Compound	Case	Functional	Remark	Average ICOHP per intact back bond to F or O prior to modification, for surface Zn subsequently coordinated by 1 added F [eV]	Average ICOHP of intact back bonds to F and O after modification, for surface Zn bonded to 1 added F [eV]
reconstruction of the F-bearing fluorinated (101̄0) face of hexagonal wurtzite ZnO, after HF adsorption (6.0 molecules nm⁻²)	cell area 1.34 nm²	r2SCAN+rVV10	a rebuilt layer, which a real surface needn't reach; from a provisional projection	-1.93	-1.72